PdSn$_2$ in Fm$\bar{3}$m was studied in MACE-MPA-0 (machine-learned potential), where its lowest optical phonon at the zone centre (negative if imaginary) equals 110.6 cm⁻¹. Within GGA-PBEsol, Nb$_2$O$_8$SrTi in C2/m is found to have a lowest optical phonon at the zone centre (negative if imaginary) of 59.98 cm⁻¹, a mean electronic relative permittivity of 4.166 and a long-wavelength refractive index (mean over directions) of 2.041. In7AlP8 in F-43m was studied in GGA-PBEsol, where its lowest optical phonon at the zone centre (negative if imaginary) equals 51.54 cm⁻¹ and its birefringence (extraordinary less ordinary index) equals 0.000. Mn2W in C2/m was studied in GGA-PBEsol, where its lowest optical phonon at the zone centre (negative if imaginary) equals 118.8 cm⁻¹. Within r²SCAN+rVV10, Br$_6$MoNa$_2$ in R$\bar{3}$ (uniaxially strained by -1.5% along [11$\bar{2}$0]) is found to have a lowest optical phonon at the zone centre (negative if imaginary) of 31.14 cm⁻¹. Within GGA-PBEsol, Cd$_4$Se$_2$SnTe$_3$ in Cm (same cell size and shape as SnGe$_4$Se$_2$Te$_3$) is found to have a lowest optical phonon at the zone centre (negative if imaginary) of 36.45 cm⁻¹. Within PET-OMat-S (machine-learned potential), Ga3AlN4 in R3m (-0.8% uniaxial strain along [11-20]) is found to have a lowest optical phonon at the zone centre (negative if imaginary) of 104.7 cm⁻¹. Ga$_2$Zr in P6/mmm (applied [0001]–[11$\bar{2}$0] shear of +4.5%) was studied in LDA, where its lowest optical phonon at the zone centre (negative if imaginary) equals -27.94 cm⁻¹. As$_2$BiCsZn$_4$ in P4/mmm (pressurized to 1.5 GPa) was studied in HSE, where its lowest optical phonon at the zone centre (negative if imaginary) equals -37.94 cm⁻¹. GeSbSe$_3$ in R$\bar{3}$ was studied in LDA, where its lowest optical phonon at the zone centre (negative if imaginary) equals 43.18 cm⁻¹. Within GGA-PBEsol, CaHP in Pnma is found to have a lowest optical phonon at the zone centre (negative if imaginary) of 102.5 cm⁻¹. Within r²SCAN, O$_4$PbSr$_3$ in Amm2 is found to have a lowest optical phonon at the zone centre (negative if imaginary) of -137.5 cm⁻¹. Within PET-OMAD-S (machine-learned potential), GeSiSn$_2$ in P3m1 is found to have a lowest optical phonon at the zone centre (negative if imaginary) of 32.93 cm⁻¹. As4SiS8 in F-43m was studied in r²SCAN, where its lowest optical phonon at the zone centre (negative if imaginary) equals 44.78 cm⁻¹, its mean electronic relative permittivity equals 10.01, its long-wavelength refractive index (mean over directions) equals 3.163 and its birefringence (extraordinary less ordinary index) equals 0.000. RuTiV$_2$ in F$\bar{4}$3m (pressurized to 9 GPa) was studied in PET-OMat-S (machine-learned potential), where its lowest optical phonon at the zone centre (negative if imaginary) equals 224.5 cm⁻¹. LiAuH2 in R-3m (-2% uniaxial strain along [11-20]) was studied in vdW-DF2, where its lowest optical phonon at the zone centre (negative if imaginary) equals 142.9 cm⁻¹.